First-principles data

WMoSi4 (space group Cmmm), -1.5% biaxial strain in the (100) plane by PET-OMAD-S (machine-learned potential) => lowest optical phonon at the zone centre (negative if imaginary) 189.6 cm⁻¹
LaH3 (space group Fm-3m), +1% uniaxial strain along [110], other dimensions held by revPBE => lowest optical phonon at the zone centre (negative if imaginary) 226.3 cm⁻¹
2H-AgInO2 (space group P63/mmc), -3% biaxial strain in the (0001) plane by PBE => lowest optical phonon at the zone centre (negative if imaginary) 26.73 cm⁻¹
CsAgO (space group I4/mmm), +2% biaxial strain in the (001) plane, other dimensions held by PBE => lowest optical phonon at the zone centre (negative if imaginary) 34.28 cm⁻¹
cubic strontium titanate, sheared by +1.5% between the [110] and [001] axes by CHGNet 0.3.0 (machine-learned potential) => lowest optical phonon at the zone centre (negative if imaginary) -73.86 cm⁻¹
Al2InLa2Sb (space group Imm2) by PBEsol => lowest optical phonon at the zone centre (negative if imaginary) -41.87 cm⁻¹
WMo (space group P4/mmm), on the lattice of WRu by PBE => lowest optical phonon at the zone centre (negative if imaginary) 147.8 cm⁻¹
SiGe7 (space group P-43m), +2% (110) biaxial strain, out-of-plane dimension fixed by MACE-MPA-0 (machine-learned potential) => lowest optical phonon at the zone centre (negative if imaginary) 80.65 cm⁻¹
1T-titanium diselenide (space group P-3m1), +2% (0001) biaxial strain, out-of-plane dimension fixed by LDA => lowest optical phonon at the zone centre (negative if imaginary) 140.8 cm⁻¹
Zr6CP5 (space group C2/m) by SevenNet-l3i5 (machine-learned potential) => lowest optical phonon at the zone centre (negative if imaginary) 80.01 cm⁻¹
cubic barium titanate by PBE => lowest optical phonon at the zone centre (negative if imaginary) -238.1 cm⁻¹
RuPdZnPb (space group P4mm), -1.6% biaxial strain in the (001) plane by PET-MAD-S 1.6 (machine-learned potential) => lowest optical phonon at the zone centre (negative if imaginary) 81.61 cm⁻¹
fluorite-type nickel disilicide, (001) plane strained biaxially by +0.75% by LDA => lowest optical phonon at the zone centre (negative if imaginary) 309.9 cm⁻¹
AlIn3O6 (space group R3) by PBE => lowest optical phonon at the zone centre (negative if imaginary) 127.5 cm⁻¹, mean electronic relative permittivity 4.677, long-wavelength refractive index (mean over directions) 2.163
AlNiLi2O4 (space group C2/m) by SevenNet-l3i5 (machine-learned potential) => lowest optical phonon at the zone centre (negative if imaginary) -105.5 cm⁻¹
ZnCdTe2 (space group P-4m2), under uniaxial strain of -0.5% in the [100] direction by bond-order (force field) => lowest optical phonon at the zone centre (negative if imaginary) 89.09 cm⁻¹
Al2YSi2 (space group P-3m1), under 8 GPa by optB88-vdW => lowest optical phonon at the zone centre (negative if imaginary) 162.2 cm⁻¹
HfZrO4 (space group P4/mmm), under 15 GPa by PBEsol => lowest optical phonon at the zone centre (negative if imaginary) -171.4 cm⁻¹
CrTiC2 (space group R-3m), under uniaxial strain of -3.6% in the [0001] direction by r2SCAN => lowest optical phonon at the zone centre (negative if imaginary) 178.6 cm⁻¹
SnTiBa2O6 (space group P4/mmm) by PBE => lowest optical phonon at the zone centre (negative if imaginary) -283.4 cm⁻¹
GeSnSSe (space group P4/mmm) by PBE => lowest optical phonon at the zone centre (negative if imaginary) -163.5 cm⁻¹
Al2GaScN4 (space group Cm) by MACE-MPA-0 (machine-learned potential) => lowest optical phonon at the zone centre (negative if imaginary) 148.0 cm⁻¹
AgLi2N (space group P4/mmm) by PET-OMat-S (machine-learned potential) => lowest optical phonon at the zone centre (negative if imaginary) 109.5 cm⁻¹
BiSbO4 (bismuth antimonate) (space group Cmmm) by PBEsol => lowest optical phonon at the zone centre (negative if imaginary) 63.55 cm⁻¹
Cd3Na2Te4 (space group P-43m) by PBEsol => lowest optical phonon at the zone centre (negative if imaginary) 38.27 cm⁻¹
PbCdSeTe (space group R3m), -1.6% uniaxial strain along [0001] by r2SCAN => lowest optical phonon at the zone centre (negative if imaginary) 49.74 cm⁻¹
Al4SeS3 (space group Pm) by PET-OMat-S (machine-learned potential) => lowest optical phonon at the zone centre (negative if imaginary) 70.41 cm⁻¹
LaAlO3 (lanthanum aluminate) (space group P3m1), using the GdAlO3 cell parameters by SevenNet-0+D3(BJ) (machine-learned potential) => lowest optical phonon at the zone centre (negative if imaginary) 137.7 cm⁻¹
InCuAsCl (space group I2_12_12_1) by PET-MAD-S 1.6 (machine-learned potential) => lowest optical phonon at the zone centre (negative if imaginary) 30.96 cm⁻¹
Ga4NP3 (space group P-4m2) by r2SCAN => lowest optical phonon at the zone centre (negative if imaginary) 89.59 cm⁻¹
AlInN2 (space group P3m1), under 6 GPa by PBEsol => lowest optical phonon at the zone centre (negative if imaginary) 137.8 cm⁻¹
MoSeTe (space group P-6m2), (0001) plane strained biaxially by -1% by PBE+D3(BJ) => lowest optical phonon at the zone centre (negative if imaginary) 32.17 cm⁻¹